Formula & Space group & System & Method & Smallest ħω of the three localized I modes in a rigid host lattice [meV] & I vibrational energy ħω (middle of three modes, frozen host lattice) [meV] & Highest I vibrational frequency ħω in the rigid-lattice approximation [meV] \\
\hline
ruthenium aluminide & Pm3̄m & I at an interstitial site (Iᵢ), minimum-energy configuration, I_Al plus kicked-out Al, I coordination 8 Ru + 5 Al, off-lattice host Al & DFT-r2SCAN & 21 & 24 & 27 \\